Within MS-PBEl, CoGa$_{4}$Sc$_{5}$ [P4/mmm, tetragonal] (ε$_{biax}$ = -3% in the (001) plane) is found to have a density of states N(E) averaged over approximately E$_{F}$ ± 0.2 eV of 0.403 states/eV per atom, a spin polarisation near the Fermi level of 8.97 % and a highest spin moment of any atom of 1.264 μB. Within DFT-HSE06, Zn2Pd6B [Fm-3m] is found to have a density of states N(E) averaged over approximately E$_{F}$ ± 0.2 eV of 0.193 states/eV per atom.